DFT results

According to PET-OMat-S (machine-learned potential), AlGa4As5 (space group R3m) (remark: without LO-TO splitting) has a highest-frequency Γ mode without LO–TO splitting of 357 cm-1.